Relaxed structures from a DFT study of the aqueous cleavage of the Hf-O bond of Hf(OH)3-OZr(OH)3 (a cluster model of doped or mixed HfO2) by H3PO4; 3 further explicit waters

They can include metastable forms and fragments. Learned potentials proposed many of the starting structures.

An intermediate (15 H, 1 Hf, 14 O, 1 P and 1 Zr atoms, singlet), relaxed in B3LYP-D4 in a continuum of water:
32
pbc="F F F"
O 0.061 0.567 2.184
Zr 0.378 -1.731 2.101
O -1.883 -1.594 1.934
O 0.182 -1.653 4.075
O -0.032 -1.66 -0.071
Hf -0.789 -0.188 -1.377
O -1.284 -1.414 -2.844
O -2.415 -0.085 -0.138
O -1.534 1.52 -2.608
O 1.266 0.196 -2.004
P 1.616 1.332 -0.996
O 2.709 0.846 0.032
O 2.097 2.606 -1.618
O 0.231 1.444 -0.266
O 2.297 -1.089 1.699
O -0.035 3.632 -2.943
O 0.695 -3.688 1.98
H 0.135 1.007 1.288
H -2.192 -1.004 1.17
H -0.29 -1.148 4.749
H 0.574 -2.273 -0.518
H -2.819 0.754 0.125
H -0.365 4.406 -2.46
H -2.357 -1.303 2.728
H -1.168 -1.579 -3.788
H 0.681 1.031 2.768
H 0.793 3.356 -2.466
H 2.497 0.059 0.655
H 2.982 -1.761 1.567
H -0.99 2.366 -2.741
H 0.921 -4.266 1.238
H -1.961 1.313 -3.454

An intermediate (15 H, 1 Hf, 14 O, 1 P and 1 Zr atoms, singlet), relaxed in B3LYP-D4 in a continuum of water:
32
pbc="F F F"
O 2.391 0.655 -0.823
Zr 0.872 -0.576 -1.986
O 2.374 -1.91 -2.131
O -0.242 -1.213 -3.524
O -0.15 -1.26 -0.477
Hf -0.958 -1.453 1.334
O -2.049 -1.193 3.384
O -2.409 -2.801 0.964
O 0.362 -2.736 2.158
O -0.066 0.308 2.101
P 0.17 1.774 1.666
O -0.138 2.69 2.96
O -0.887 2.196 0.651
O 1.6 2 1.231
O 1.874 0.754 -3.674
O -2.535 0.141 0.709
O -0.253 1.397 -1.759
H 3.215 0.205 -0.579
H 0.508 2.582 3.677
H -0.127 -1.098 -4.477
H -2 -0.315 3.796
H -3.369 -2.748 1.049
H -2.06 1.019 0.618
H 3.107 -2.031 -1.512
H -2.976 -1.474 3.453
H 2.092 1.191 -0.011
H 2.423 1.505 -3.394
H 1.322 1.083 -4.402
H -2.972 -0.029 -0.14
H 1.308 -2.559 2.247
H 0.073 2.156 -2.266
H -0.501 1.741 -0.844

An intermediate (15 H, 1 Hf, 14 O, 1 P and 1 Zr atoms, singlet), relaxed in B3LYP-D4 in a continuum of water:
32
pbc="F F F"
O 2.304 3.422 0.546
Zr 0.924 2.164 -0.179
O 0.019 1.982 1.891
O 2.319 0.556 0.704
O -0.465 0.502 -0.475
Hf -0.182 -1.58 -0.889
O -2.432 -1.284 -1.301
O -0.426 -3.297 -1.86
O 0.54 -0.592 -2.761
O -2.408 -2.342 2.992
P -1.874 -1.206 1.97
O -3.092 -0.787 1.175
O -1.18 -0.132 2.776
O -0.862 -1.943 1.031
O -0.425 3.522 -0.72
O 1.74 -1.8 -0.257
O 1.671 1.626 -2.013
H 3.108 3.265 1.059
H 0.48 2.369 2.65
H 2.169 -0.388 0.381
H -2.854 -1.083 -0.402
H -1.083 -3.66 -2.468
H 1.071 -1.11 -3.385
H 2.596 1.755 -2.267
H -1.38 0.815 -0.421
H -0.449 1.139 2.213
H -1.75 -2.605 3.657
H -1.049 4.091 -0.252
H 2.379 0.515 1.67
H 2.442 -2.125 -0.84
H 1.034 0.279 -2.574
H -2.887 -2.066 -1.652

An intermediate (15 H, 1 Hf, 14 O, 1 P and 1 Zr atoms, singlet), relaxed in B3LYP-D4 in a continuum of water:
32
pbc="F F F"
O 1.573 1.428 -0.353
Zr 1.818 -0.568 -1.354
O 0.588 0.652 -2.854
O 1.341 -2.17 -2.448
O -0.555 -0.793 -0.613
Hf -1.907 0.957 0.274
O -3.363 -0.289 -0.28
O -2.987 2.44 0.976
O -1 1.97 -1.26
O -0.924 0.498 1.993
P 0.442 0.37 2.746
O 0.89 -1.076 2.738
O 0.127 0.821 4.263
O 1.438 1.38 2.236
O 2.332 -1.351 0.376
O -0.625 -2.627 1.184
O 3.606 -0.14 -2.123
H 1.561 1.421 0.663
H 0.152 0.138 -3.552
H 0.621 -2.365 -3.062
H -0.999 -1.132 -1.41
H -3.737 3.005 0.756
H -0.585 -1.572 0.059
H -0.125 1.199 -2.399
H -4.3 -0.073 -0.171
H 0.774 1.933 -0.623
H -0.105 -3.407 0.938
H 1.897 -1.309 1.257
H -0.068 -2.139 1.853
H -1.325 2.847 -1.513
H 3.871 -0.234 -3.049
H -0.427 0.188 4.75

An intermediate (15 H, 1 Hf, 14 O, 1 P and 1 Zr atoms, singlet), relaxed in B3LYP-D4 in a continuum of water:
32
pbc="F F F"
O 0.415 0.44 1.876
Zr -0.626 2.023 0.734
O 1.614 2.45 0.38
O -0.966 3.277 -0.764
O -0.171 0.372 -0.973
Hf -0.522 -2.053 -0.701
O -0.815 -1.954 -2.688
O -2.588 -1.201 -0.539
O -0.798 -4.031 -0.562
O 1.533 -1.925 -0.592
P 2.756 -0.962 -0.493
O 2.372 0.387 -1.099
O 4.015 -1.597 -0.98
O 2.885 -0.607 1.096
O -2.392 1.002 0.801
O -0.692 -1.778 1.363
O -0.837 3.248 2.266
H 3.176 -1.356 1.643
H 1.802 3.283 -0.08
H -0.517 3.475 -1.597
H -0.623 0.635 -1.792
H -2.597 -0.333 -0.003
H 0.835 0.431 -1.168
H 2.066 1.727 -0.146
H -1.375 -1.468 -3.305
H 1.364 0.234 1.72
H -0.056 -0.471 1.748
H -3.04 -1.02 -1.377
H -1.547 -1.829 1.811
H -0.935 -4.584 -1.344
H -0.735 3.099 3.216
H -3.002 1.088 1.549

An intermediate (15 H, 1 Hf, 14 O, 1 P and 1 Zr atoms, singlet), relaxed in B3LYP-D4 in a continuum of water:
32
pbc="F F F"
O -1.55 2.018 -3.018
Zr -0.445 1.469 -1.474
O 1.315 0.485 -2.652
O 0.827 3.02 -1.407
O 0.825 0.58 0.385
Hf -0.005 -0.804 2.172
O -1.212 1.04 2.378
O -0.865 -1.938 3.566
O -1.719 -1.218 0.8
O 1.003 -2.181 1.04
P 1.717 -2.407 -0.341
O 0.542 -2.702 -1.387
O 2.352 -1.061 -0.737
O 2.629 -3.588 -0.318
O -1.029 -0.582 -1.567
O 1.424 -0.081 3.297
O -1.666 2.04 0.078
H -2.285 1.572 -3.462
H -2.586 -0.847 1.028
H 1.778 3.107 -1.551
H -0.862 1.724 2.971
H -1.583 -2.562 3.39
H 1.279 1.338 0.792
H -2.583 2.309 -0.079
H -0.063 -1.905 -1.509
H 1.567 -0.014 -0.05
H -1.536 -0.98 -0.18
H -1.688 -0.782 -2.249
H 2.079 0.54 3.63
H 1.784 -0.191 -2.084
H 2.001 1.105 -2.945
H -1.442 1.496 1.481

The products' complex (15 H, 1 Hf, 14 O, 1 P and 1 Zr atoms, singlet), relaxed in B3LYP-D4 in a continuum of water:
32
pbc="F F F"
O 0.196 0.689 1.928
Zr 2.356 1.074 1.419
O 1.425 1.484 -0.605
O 4.059 1.545 0.478
O 2.203 -1.031 0.544
Hf -1.439 -1.531 -0.65
O -0.848 -1.672 1.29
O -2.478 -3.226 -0.761
O 0.481 -1.891 -1.26
O -3.002 -0.092 -0.087
P -2.222 1.216 -0.38
O -1.897 2.089 0.788
O -3.058 2.111 -1.408
O -0.973 0.616 -1.095
O 3.105 0.12 3.007
O -2.122 -1.345 -2.849
O 1.984 2.878 2.217
H -0.512 1.304 1.608
H 1.968 1.357 -1.398
H 4.211 1.987 -0.368
H 1.547 -1.334 -0.161
H -3.083 -3.597 -1.414
H 2.299 -1.77 1.164
H 0.498 1.156 -0.82
H -1.463 -1.949 1.984
H -0.16 -0.231 1.748
H -2.136 -0.474 -3.277
H 3.366 -0.804 3.126
H -2.914 -1.818 -3.151
H 0.789 -1.622 -2.137
H 1.193 3.132 2.713
H -3.374 1.63 -2.193

The reactants' complex (15 H, 1 Hf, 14 O, 1 P and 1 Zr atoms, singlet), relaxed in B3LYP-D4 in a continuum of water:
32
pbc="F F F"
O 1.018 1.026 2.186
Zr 1.337 1.239 0.181
O 3.096 2.141 0.085
O 0.098 2.84 0.006
O -0.301 -0.079 -0.318
Hf -0.506 -2.02 -1.123
O 2.551 -0.72 0.392
O 0.988 -2.81 -0.05
O 0.326 -1.251 -2.805
O -2.611 0.666 0.714
P -2.558 1.499 1.991
O -1.474 0.868 2.98
O -1.992 2.941 1.601
O -3.836 1.666 2.742
O -1.414 -3.574 -1.93
O -2.374 -1.805 0.069
O 1.661 0.869 -2.046
H 1.575 0.463 2.743
H 3.896 2.209 -0.452
H 0.393 3.727 -0.246
H 3.357 -0.782 -0.145
H 1.337 -3.707 -0.154
H 0.5 -1.767 -3.605
H 2.559 0.92 -2.409
H -0.514 0.91 2.66
H -1.198 2.919 0.976
H -2.238 -4.021 -2.153
H -1.14 0.314 0.059
H -3.182 -2.277 -0.181
H -2.619 -0.886 0.421
H 1.213 0.062 -2.45
H 2.054 -1.579 0.258
